ωB97X-D3(BJ) predicts that the transition state of the gas-phase oxidative addition RhCp + HF → RhHCpF (on the S = 0 spin surface) has a F-H distance (breaking bond) of 1.20 Å, a Mayer bond order of the breaking F–H bond of 0.44, a Rh-F distance (forming bond) of 2.13 Å, a Mayer bond order of the forming Rh-F bond of 0.32, a Rh-H distance (forming bond) of 1.64 Å and a Mayer bond order of the forming Rh-H bond of 0.52. ωB97X-D3(BJ) predicts that the reactant complex for gas-phase oxidative addition of HF to PtCl2(CO)2 to give PtHCl2F(CO)2 (2S+1 = 1) has a r_F–H (bond cleaved in the reaction) of 0.94 Å, a bond order (Mayer) of the F–H bond broken on going from reactants to products of 0.91, a Pt-F internuclear distance for the bond formed in going from reactants to products of 3.45 Å, a bond order (Mayer) of the Pt–F bond formed on going from reactants to products of 0.04, a Pt-H internuclear distance for the bond formed in going from reactants to products of 3.05 Å and a bond order (Mayer) of the Pt–H bond formed on going from reactants to products of 0.00.